Simulation summary

Formula & Symmetry & System & Theory & Remark & Calculated band gap [eV] \\
\hline
AlLa$_6$Sb$_2$ & - & film, in (10$\bar{1}$0) orientation,, around 7 Å in thickness, indices relative to the ordered structure's axes & r²SCAN & - & 0.00 \\
AuY & Cmcm & (100) surface plane, slab thickness = 11.1 Å & HSE & - & 0.00 \\
PbInBa$_2$P & P2$_1$/m & - & r²SCAN & doubtful: the gap is so narrow that the bands may be crossed or inverted & 0.04 \\
Ga$_3$Ba & - & film, in (10$\bar{1}$1) orientation,, ~7 Å thick, outermost Ga replaced by Ge & SOGGA & - & 0.00 \\